{"formula": "tetragonal Hf₂AlGe₄", "sg": "P4̄m2", "case": "Nb_{Hf} defect, sublattice concentration 1/8", "xc": "SG4", "near-Fermi-level density of states (DOS, window half-width ≈ 0.4 eV) [states/eV per atom]": 0.268}
{"formula": "orthorhombic Hf₄Ti₂Si₃Ge", "sg": "Amm2", "xc": "GGA-PBEsol", "near-Fermi-level density of states (DOS, window half-width ≈ 0.4 eV) [states/eV per atom]": 0.780, "shear modulus (VRH average) [GPa]": 102.8, "E_VRH [GPa]": 251.6, "highest phonon frequency at q = 0 for the cell used in the calculation [cm^-1]": 426.6, "mixing enthalpy with respect to P4/mbm Hf₂TiSi₂ and P4/mbm Hf₂TiGe₂ [meV atom⁻¹]": 0.898, "Poisson's ratio νH in the Hill approximation": 0.223}
{"formula": "NiTa2O6", "sg": "P42/mnm", "case": "Mn substituting for Ta, 1 in 8", "xc": "r2SCAN+rVV10", "remark": "doubtful: the moment doesn't fit the electron count, so bands are partly filled on this k-mesh", "net spin magnetic moment per cell [μ_B]": 10.79, "maximum site-projected spin moment [μ_B]": 2.674}
{"formula": "trigonal MgCdZn₂Te₄", "sg": "P3m1", "case": "Bi_{Te} defect (next to 4 Zn), sublattice concentration 1/16", "xc": "BEEF-vdW", "remark": "doubtful: the moment doesn't fit the electron count, so bands are partly filled on this k-mesh", "computed width of the largest electronic gap close to EF [eV]": 0.551, "computed energy of the lowest unoccupied state relative to the highest occupied state [eV]": 0.000}
{"formula": "tetragonal triiron aluminide", "sg": "I4/mmm", "xc": "HISS", "computed energy gap [eV]": 0.00, "lab value": "Fe3Al (Fm-3m): band gap = 0 eV (metallic, no gap)"}
{"formula": "Sc2TiB6", "sg": "P6/mmm", "case": "(10-10) surface, 9.3 Å film", "xc": "GGA-PBEsol", "computed energy gap [eV]": 0.00}
{"formula": "tetragonal Sc₂ZrAl₅", "sg": "I4/mmm", "case": "Zrᵢ (q = 0) defect, pure-element reservoirs, 32-atom supercell", "xc": "HSE", "remark": "doubtful: it includes the strain energy of another functional's geometry", "formation energy [eV]": 2.64}
{"formula": "cubic BaFeO3", "sg": "Pm-3m", "case": "Cr substituting for Fe, 1 in 7", "xc": "GGA-PBEsol", "ΔE_sub [eV]": -2.14}
{"formula": "SnZnGe2O6", "sg": "R3", "xc": "HSE", "near-Fermi-level density of states (DOS, window half-width ≈ 0.4 eV) [states/eV per atom]": 0.057}
{"formula": "rhombohedral La₂AsTe", "sg": "R3̄m", "case": "(112̄0)-oriented surface, d_slab = 11.0 Å", "xc": "HSE12", "near-Fermi-level density of states (DOS, window half-width ≈ 0.2 eV) [states/eV per atom]": 0.317}
{"formula": "tetragonal Ca₂Pd₂Bi", "sg": "P4/mbm", "case": "(100)-oriented surface, d_slab = 7.8 Å", "xc": "r²SCAN", "surface energy γ [J m⁻²]": 0.82}
{"formula": "tetragonal TiPd₃Zn₂", "sg": "P4/mmm", "case": "(110)-oriented surface, d_slab = 8.1 Å", "xc": "r2SCAN+D3(BJ)-ATM", "surface energy γ [J m⁻²]": 1.92}
{"formula": "monoclinic H₆InGaN₂F₆", "sg": "Cm", "xc": "HSE", "remark": "doubtful: it includes the strain energy of another functional's geometry", "mixing enthalpy with respect to Aem2 H₃GaNF₃ and Aem2 H₃InNF₃ [meV atom⁻¹]": -1.243}
{"formula": "hexagonal Mg₂Ni₃In₃", "sg": "P6₃/mcm", "case": "Cd_{In} defect, sublattice concentration 1/12", "xc": "DFT-LDA", "near-Fermi-level density of states (DOS, window half-width ≈ 0.4 eV) [states/eV per atom]": 0.424}
{"formula": "Pd2AsSe", "sg": "P21/c", "xc": "HSE", "remark": "doubtful: it includes the strain energy of another functional's geometry", "formation energy per atom [eV per atom]": -0.42}
{"formula": "hexagonal MoPt₃Ni₃", "sg": "P6₃/m", "case": "(0001)-oriented surface, d_slab = 10.7 Å", "xc": "GGA-PBEsol", "near-Fermi-level density of states (DOS, window half-width ≈ 0.2 eV) [states/eV per atom]": 0.967}